Task: estimate the hybrid DFT (HSE06) result for rhombohedral ordered Cd<sub>0.25</sub>Zn<sub>0.75</sub>O (R3m) (biaxially strained by -1.6% in the (11-20) plane) (remark: without LO-TO splitting).
Answer: highest optical phonon frequency at Γ 602 cm^-1